DFT results

compound; case; method; remark; areal density of contacts between hafnium in the film and titanium in the electrode [per nm²]; closest Hf(film)···Ti(electrode) contact [Å]; mean interfacial bond length between film Hf and electrode Ti [Å]
short-circuited Ti(0001)/Pca2_1-Hf₀.₅Zr₀.₅O₂(111)/Ti(0001) heterostructure; 6 cation planes thick, ordered alloy, hcp Ti strained to fit the film, abrupt single-domain model, polarization counted from cubic fluorite, at the interface that the polarization points away from; r2SCAN+rVV10; "not checked against measurements; the electrode is strained by up to 7.9%; an electrode reconstructed"; 17.7; 3.03; 3.54